DFT results

Crystal, Space group, Method, V/N [Å³/atom]
Au₃Cu₃Sn₂, No. 38, r2SCAN, 17.0